{"compound": "monoclinic BaSr2CaTe4", "space_group": "P2/m, no. 10", "method": "rev-vdW-DF2", "frequency of the lowest Γ-point optical mode (negative values denote imaginary frequencies) [cm^-1]": 46.45}
{"compound": "tetragonal ordered Sr0.5Ca0.5S", "space_group": "P4/mmm, no. 123", "system": "+1.5% (001) biaxial strain", "method": "PET-MAD-S 1.6 (machine-learned potential)", "mean atomic volume [A^3/atom]": 26.2}
{"compound": "rhombohedral In2B5P3As4", "space_group": "R3m, no. 160", "method": "DFT (LDA)", "DOS near EF (about ±0.4 eV) [states/eV per atom]": 0.226}
{"compound": "hexagonal Sc3NiGa3Si2", "space_group": "P-62m, no. 189", "method": "PET-OMat-S (machine-learned potential)", "frequency of the lowest Γ-point optical mode (negative values denote imaginary frequencies) [cm^-1]": 127.5}
{"compound": "tetragonal WPtAg", "space_group": "P4/nmm, no. 129", "system": "+2.4% (001) biaxial strain, out-of-plane dimension fixed", "method": "PET-OMat-S (machine-learned potential)", "total energy per atom referenced to zero strain [meV/atom]": 22.97, "mean biaxial stress (tension positive) [GPa]": 8.792}
{"compound": "AgNi2Cu3", "space_group": "P6/mmm", "method": "vdW-DF3-opt2", "mean atomic volume [A^3/atom]": 12.9}
{"compound": "orthorhombic Sc2Se2Te", "space_group": "Immm, no. 71", "method": "vdW-DF-C09", "formation enthalpy [eV atom⁻¹]": -1.62}
{"compound": "orthorhombic ordered SiSe1.5S0.5", "space_group": "Fmm2, no. 42", "method": "DFT-PBEsol", "DOS near EF (about ±0.2 eV) [states/eV per atom]": 0.331}
{"compound": "tetragonal KHCl2", "space_group": "I4/mcm, no. 140", "method": "HISS", "calculated band gap [eV]": 7.52}
{"compound": "rhombohedral ordered Cd0.5Zn0.5Se", "space_group": "R3m, no. 160", "method": "hybrid DFT (HSE06)", "mean atomic volume [A^3/atom]": 26.0}
{"compound": "AgBiF4", "space_group": "I41/amd", "system": "+2.4% biaxial strain in the (001) plane, other dimensions held", "method": "CAM-B3LYP", "remark": "without LO-TO splitting", "highest-frequency Γ mode without LO–TO splitting [cm^-1]": 409}
{"compound": "tetragonal Ni4AuGa3", "space_group": "P4/mmm, no. 123", "method": "SevenNet-l3i5 (machine-learned potential)", "frequency of the lowest Γ-point optical mode (negative values denote imaginary frequencies) [cm^-1]": 58.21}
{"compound": "cubic Be2RuH6", "space_group": "Fm-3m, no. 225", "method": "EV93", "average high-frequency dielectric constant": 7.208, "n∞ (orientational average)": 2.685, "linear birefringence (e-ray index minus o-ray index)": 0.000}
{"compound": "rhombohedral Sb4S3SeTe2", "space_group": "R3m, no. 160", "system": "under +5.4% shear between [11-20] and [1-100]", "method": "PET-MAD-S 1.6+D3(BJ) (machine-learned potential)", "total energy per atom referenced to zero strain [meV/atom]": 6.590, "shear stress [GPa]": 1.382}
{"compound": "tetragonal MgIn2GeN4", "space_group": "I-4, no. 82", "system": "in the MgGa2GeN4 lattice", "method": "DFT (r2SCAN)", "⟨dNN⟩ [Å]": 1.880, "average In-site bond length (4 nearest neighbors) [Å]": 2.059}
{"compound": "tetragonal Na2CsNbO4", "space_group": "I-42m, no. 121", "system": "-3% (001) biaxial strain", "method": "hybrid DFT (HSE06)", "remark": "without LO-TO splitting", "highest-frequency Γ mode without LO–TO splitting [cm^-1]": 840}
{"compound": "orthorhombic Ca3Ag2Zn", "space_group": "Cmmm, no. 65", "method": "DFT-PBEsol", "vL (polycrystal) [km s⁻¹]": 3.650, "shear sound speed (polycrystalline) [km s⁻¹]": 1.856, "Debye characteristic temperature from elastic data [K]": 214.9}
{"compound": "tetragonal Rb2Mg2PSb", "space_group": "P4mm, no. 99", "method": "evGW0@PBEsol", "calculated band gap [eV]": 2.04}
{"compound": "tetragonal SrHfPt2", "space_group": "P4/mmm, no. 123", "method": "HISS", "DOS near EF (about ±0.2 eV) [states/eV per atom]": 0.407, "average vF [10⁵ m/s]": 5.836, "shear modulus (VRH average) [GPa]": 41.97, "modulus of elasticity (Hill average) [GPa]": 110.2, "C11 [GPa]": 171.4, "C12 [GPa]": 73.50}
{"compound": "monoclinic TeSe3O8", "space_group": "C2, no. 5", "method": "DFT (r2SCAN)", "average high-frequency dielectric constant": 4.629, "n∞ (orientational average)": 2.151}
{"compound": "rhombohedral CdHfN2", "space_group": "R-3m, no. 166", "method": "DFT (r2SCAN)", "hole effective mass (harmonic mean over directions) [m_e]": 0.509}
{"compound": "Li5Pd", "space_group": "P-62m", "method": "DFT (LDA)", "mean atomic volume [A^3/atom]": 14.9}
{"compound": "scheelite SrWO4", "space_group": "I41/a", "method": "sX-LDA", "mean atomic volume [A^3/atom]": 13.8}
{"compound": "trigonal TaTiMoS6", "space_group": "P3m1, no. 156", "method": "rVV10", "DOS near EF (about ±0.2 eV) [states/eV per atom]": 0.465, "shear modulus (VRH average) [GPa]": 28.19, "modulus of elasticity (Hill average) [GPa]": 71.80, "C11 [GPa]": 178.3, "C12 [GPa]": 59.40, "C13 [GPa]": 12.42}